When Mo(C6H6)2 adsorbed on a full inhibitor layer of (dimethylamino)trimethylsilane (bound by SiMe3(NMe2) + H* → SiC3H9* + C2H7N; 2.8 per nm²), less one molecule per cell, on OH-terminated amorphous SiO$_{2}$ (4.1 OH nm⁻²) (1.45 nm² supercell) is calculated with HSE06-D3(BJ)//r²SCAN+rVV10 (remark: not checked against measurements; a structure isn't fully relaxed; one patch of a glass that a learned potential made; the slab has a lower form), the E$_{ads}$ of the molecule (negative = bound) is -0.79 eV. When the first transition state in the aqueous cleavage of the Si-H bond of SiH2(SiH3)-H (a cluster model of silicon) by OH⁻ (3 further explicit waters, etchant at 1 mol/L, associative path; at this point: Si-O forms) is calculated with ωB97M-V/SMD//B3LYP-D4, the Wiberg bond index of the Si–H bond to the leaving group is 0.94, the intrinsic atomic orbital (IAO) charge on the Si center is 0.44 e, the IAO-derived partial atomic charge on the H being displaced is -0.15 e and the bond order (Wiberg) of the nascent Si–O bond is 0.16. When dissociative electron attachment to gas-phase Zr(SH)$_{2}$ forming SH⁻ and Zr(SH) is calculated with CCSD(T)//ωB97X-D3(BJ) (remark: not checked against measurements; a ground state's spin is unsure), the thermochemical threshold E$_{th}$(0 K) is 1.95 eV. When a Zn atom (bonded to 3 O; to 4 O without the defect; 2.70 Å from the defect) at an O vacancy (charge +2; the missing O was bonded to 2 Ga and 1 Zn; nearest metals Ga at 2.3 Å, Zn at 2.7 Å, Ga at 3.2 Å, Ga at 3.4 Å and Zn at 3.5 Å) in amorphous In-Ga-Zn-O (In:Ga:Zn = 1:3:2) is calculated with r2SCAN (remark: such values missed their lab check; a learned potential made the glass), the zinc-67 quadrupolar coupling C_Q is 52.5 MHz and the asymmetry parameter of the nuclear quadrupole interaction is 0.14. When a perovskite (SrHfO$_{3}$)_8 cell with 1 Sr missing and Nb occupying 2 of the Hf positions (most favorable arrangement found, P1 symmetry, no external stress) is calculated with HSE06 on r²SCAN+rVV10 geometries (remark: not checked against measurements), the calculated E$_{g}$ is 4.73 eV. We ran r2SCAN on an O atom (bonded to 2 In and 1 Zn; 2.61 Å from the defect) at interstitial H (charge -1; as a hydroxyl; nearest metals Zn at 2.4 Å, In at 2.5 Å, Zn at 2.5 Å, Zn at 2.9 Å and Ga at 3.1 Å) in low-density amorphous InGaZnO$_{4}$ (4.75 g/cm³) (remark: not checked against measurements; a learned potential made the glass; metals trap two of the electrons, and in HSE06 such forms are almost never as stable as charge +1; without the cell's charged background, about 0.2 eV higher per unit of positive charge; with the core hole its sign may differ) and found that its initial-state O 1s core-level binding energy shift relative to the O average in the defect-free film is 0.09 eV and its change in the atom's initial-state O 1s binding energy on introducing the defect is 0.12 eV. When interstitial potassium at an intrinsic stacking fault on the (111) plane of silicon in Fd$\bar{3}$m (charge q = +1, vs. its ground-state bulk site) is calculated with r²SCAN (VASP) (remark: not checked against measurements), the site energy ΔE for 6-fold Si coordination, 1.6 Å from the central plane of the planar defect is -1.604 eV, the site energy ΔE for 10-fold Si coordination, 4.3 Å from the central plane of the planar defect is -0.007 eV, the site energy ΔE for 10-fold Si coordination, 5.1 Å from the central plane of the planar defect is -0.006 eV, the site energy ΔE for 3-fold Si coordination, 9.9 Å from the central plane of the planar defect is 0.486 eV and the site energy ΔE for 10-fold Si coordination, 10.6 Å from the central plane of the planar defect is 0.000 eV. When an isolated Ru⁰–Ir⁰ atom pair (different orbitals for different spins, lowest state found) is calculated with scalar-relativistic MP2 (remark: less sure, as one determinant describes the pair poorly; unlike r2SCAN's), the number of excess majority-spin electrons at a distance of 2 Å is 1. When the reaction O-H* + MoO2Cl2 → O-MoO2Cl* + HCl at a full inhibitor layer of (dimethylamino)trimethylsilane (bound by SiMe3(NMe2) + H* → SiC3H9* + C2H7N; 2.7 per nm²) on amorphous WO$_{3}$ surface bearing 4.1 OH groups per square nanometer, a model of the native oxide on W metal (1.46 nm² supercell) is calculated with r²SCAN+rVV10 (remark: not checked against measurements; one patch of a glass that a learned potential made), the ΔE, separated reactants → separated products is 1.52 eV. We ran binary-encounter-Bethe (BEB) theory on Hartree-Fock orbitals with an ωB97M-V threshold on gaseous MoCl3(OtBu) (name: (tert-butoxo)trichloromolybdenum) (remark: not checked against measurements; Hartree-Fock's electronic state may differ from DFT's) and found that its Maxwellian EII rate coefficient at kT_e = 2 eV is 3.5e-16 m³/s, its Maxwellian EII rate coefficient at kT_e = 3 eV is 3.2e-15 m³/s, its Maxwellian EII rate coefficient at kT_e = 5 eV is 2.5e-14 m³/s and its Maxwellian EII rate coefficient at kT_e = 10 eV is 1.5e-13 m³/s. We ran r²SCAN + transition-state theory with r²SCAN vibrations on substitutional Cu on the Al sublattice paired with a single Al vacancy in AlCu in C2/m (angle between the a and c axes of 125°) (remark: this method missed its lab check on diffusion in compounds; its lowest form is Cu vacancy plus 2 × Cu on Al's site; a lower path may exist; the path runs obliquely to this direction) and found that its log₁₀ of the defect's own diffusivity parallel to c (cm²/s, not multiplied by defect concentration) at 300 °C is -14.6. We ran r2SCAN on the γ-line for a rigid shift of 1/6[11$\bar{2}$] on the (111) plane of AuCu$_{3}$ in Pm$\bar{3}$m (interlayer distance across the slip plane: 2.16 Å) and found that its magnitude of the slip displacement vector is 1.524 Å.